First-principles data

Mn3Fe(PO4)4 [Pm] was studied in r2SCAN+U, where its effective density of states for holes at room temperature equals 1.7e+20 per cm³, its separation of the two highest valence bands in the VBM spin channel equals 0.13 eV and its ΔE to VB top of opposite spin equals 0.03 eV.

SrFe2(P2O7)2 [P-1] was studied in r2SCAN+U, where its effective density of states for holes at room temperature equals 3.2e+20 per cm³, its separation of the two highest valence bands in the VBM spin channel equals 0.13 eV and its ΔE to VB top of opposite spin equals 0.08 eV.